Computed values

trigonal Al2 As1 In1 P2 (space group P3m1)
functional: PBEsol
hole effective mass (harmonic mean over directions): 0.224 m0

rhombohedral C1 Se1 Ti1 Zn1 (space group R3m)
functional: r2SCAN
theoretical electronic band gap: 0.54 eV

SnSiO4 (space group P21), +1.5% uniaxial strain along [001], other dimensions held
functional: PBE
effective mass of electrons: 0.63 m0

tetragonal Mo1 O5 V1 (space group P4/n), +2.4% shear deformation between [001] and [110]
functional: LDA
total magnetic moment per atom: 0.10 Bohr magnetons per atom

Ge2 S5 Sc2, ultrathin sheet
functional: PBEsol
CBM depth below vacuum: 5.08 eV

ordered ReS0.5Se1.5, ultrathin sheet
functional: PBE
formation enthalpy: -0.25 eV/atom

Pb2HfSnO6 (space group R3m)
functional: PBEsol+U
remark: doubtful
hole effective mass (harmonic mean over directions): 1.764 m0

L10 PdZn (space group P4/mmm), +2% uniaxial strain along [100], other dimensions held
functional: PBEsol
average nearest-neighbour interatomic distance: 2.643 angstrom
minimum distance from Pd to its nearest neighbors: 2.643 angstrom
longest Pd–neighbour distance in the first coordination sphere: 2.923 angstrom

tetragonal Cd2 S3 Zn1 (space group I-4m2), +3% strain along the [100] axis, no transverse cell relaxation
functional: LDA
theoretical smallest valence-to-conduction band gap at the same k-point: 0.880 eV

trigonal Co3 Ni1 Pb1 Si1 (space group P3m1)
functional: PBEsol
cell volume per atom: 12.8 Å3/atom

rhombohedral C7 Mo2 Si5 (space group R3m)
functional: PBEsol
unit-cell edge length a: 3.092 angstrom
cell parameter along the c axis: 55.65 angstrom
D_calc: 4.504 g cm⁻³
average nearest-neighbour interatomic distance: 1.909 angstrom
minimum distance from Si to its nearest neighbors: 1.886 angstrom
longest Si–neighbour distance in the first coordination sphere: 1.913 angstrom

trigonal Ge1 Mg1 N2 (space group P3m1)
functional: r2SCAN+D3(BJ)
cell volume per atom: 11.9 Å3/atom

LiMg2O4 (space group Imma)
functional: r2SCAN
DOS near E_F (about ±0.4 eV): 0.629 states/eV per atom

hexagonal Mg1 Na1 P1 (space group P63mc), (0001) in-plane biaxial strain of +1.5%
functional: PBEsol
theoretical smallest valence-to-conduction band gap at the same k-point: 0.845 eV

orthorhombic Ag3 Li3 Sn2 (space group Pmm2)
functional: r2SCAN
DOS near E_F (about ±0.2 eV): 0.254 states/eV per atom

monoclinic Cu5 Pt1 (space group C2/m), uniaxial strain ε = +0.5% along [001]
functional: PET-OMAD-S (machine-learned potential)
E_strain: 0.109 meV per atom
uniaxial stress (tension positive): 0.586 GPa